First-principles data

crystal  symmetry  case  method  remark  top optical phonon [cm⁻¹]
Zr₂N₂S  P6₃/mmc  +1.5% uniaxial strain along [1-100]  r2SCAN meta-GGA  without LO-TO splitting  650